When the (010) surface plane of orthorhombic In5Hf6Sb (Cmmm, orthorhombic) (13.2 Å thick layer) is calculated with HSE06, the electron work function is 3.85 eV. When the (100) surface plane of tetragonal MnRbP (P4/nmm, tetragonal) (13.4 Å thick layer) is calculated with PBEsol, the average DOS within approximately ±0.2 eV of the Fermi level is 0.687 states/eV per atom, the spin polarization near EF is -24.87 % and the highest spin magnetic moment among all atomic sites is 2.532 μB.